First-principles data

formula, symmetry, theory, total-energy difference E − E_Fm-3m [meV atom⁻¹]
Ba2BiTaO6 (barium bismuth tantalum oxide), "R-3, no. 148", MACE-MPA-0+D3(BJ) (machine-learned potential), -17.81